When GaCoSr2AsO3 (space group P4/nmm) is calculated with DFT-r2SCAN (remark: the magnetic order is undecided), the net magnetic moment μ is 0.0 μB per atom.
We ran r2SCAN+rVV10 on V3NbO10 (space group P-4m2) and found that its computed energy band gap is 1.5 eV.
We ran DFT-PBEsol on the (201) face of TiU (space group Pmma) and found that its γ_surf is 2.4 J/m2.
When the (100) surface of MoO2I2 (space group C2/c) is calculated with r2SCAN+D4, the electron work function is 5.3 eV.
We ran DFT-r2SCAN on ScF3 (space group P-31c) and found that its net magnetic moment μ is 0.0 μB per atom.
When MnInO5As (space group C2/c) is calculated with DFT-HSE06, the computed energy band gap is 2.3 eV.
When BeSe (space group P63/mmc) is calculated with diffusion Monte Carlo on cohesion (with LDA's fixed nodes), the diffusion Monte Carlo cohesive energy is 3.36 eV per atom. When BeSe (F-43m) is measured, the cohesive energy is 725 kJ/mol (heats of formation).
We ran DFT-r2SCAN on the (111) face of zinc thiogallate (space group Fd-3m) and found that its γ_surf is 0.2 J/m2.
We ran DFT-r2SCAN on Fe3Co2Be (space group P4/mmm) and found that its highest magnetic moment on any atom is 3.07 μB, its spontaneous magnetization is 2.15 T, its abs((N_↑ − N_↓)/(N_↑ + N_↓)) at E_F is 36 % and its energy advantage of parallel spin alignment over the best alternative arrangement is 35 meV per magnetic atom.
We ran DFT-r2SCAN on BaZn4O5 (space group Pmn21) and found that its computed energy band gap is 1.7 eV.
We ran DFT-r2SCAN on TiCaC (space group P-3m1) (remark: the magnetic order is undecided) and found that its highest magnetic moment on any atom is 0.09 μB, its spontaneous magnetization is 0.06 T and its abs((N_↑ − N_↓)/(N_↑ + N_↓)) at E_F is 1 %.
When NiCoMn3B5 (space group Cmcm) is calculated with DFT-r2SCAN, the shear modulus is 165 GPa and the E-modulus is 400 GPa.
When Zr3PbO2 (space group P63/mmc) is calculated with r2SCAN+rVV10, the computed energy band gap is 0.0 eV.
We ran the RPA on the volume (on r2SCAN's orbitals) on scandium monosilicide (space group Immm) and found that its equilibrium volume V_0 within the random phase approximation (RPA) is 18.71 Å3/atom.
When MoVF8 (space group P21) is calculated with r2SCAN+U+rVV10 (remark: the magnetic order is undecided), the highest magnetic moment on any atom is 1.52 μB, the spontaneous magnetization is 0.25 T and the energy advantage of parallel spin alignment over the best alternative arrangement is 0.0 meV per magnetic atom.
We ran DFT-r2SCAN on the (110) face of RuMn2O6 (space group P42/mnm) and found that its γ_surf is 1.1 J/m2.
We ran DFT-r2SCAN on ruthenium trioxide (space group Ama2) and found that its computed direct band gap is 0.76 eV.
We ran r2SCAN+rVV10 on In3BiTe6 (space group P21/m) and found that its volume is 37 Å3/atom.
We ran DFT-r2SCAN on Fe3Mn4 (space group I4/mmm) and found that its B_0 is 92 GPa.
When the (201) face of AlAu5Cu2 (space group Pbam) is calculated with DFT-r2SCAN, the γ_surf is 1.0 J/m2.
When Fe2SiO3Se (space group I4/mmm) is calculated with r2SCAN+rVV10, the computed direct band gap is 1.08 eV.
We ran DFT-r2SCAN on Ba2TiSiP4 (space group I-42d) and found that its net magnetic moment μ is 0.0 μB per atom.
We ran DFT-r2SCAN on Ru3O8 (space group Pmna) and found that its B_0 is 190 GPa.
We ran DFT-r2SCAN on the (102) surface of CdZr2O2 (space group I4/mmm) and found that its γ_surf is 1.3 J/m2.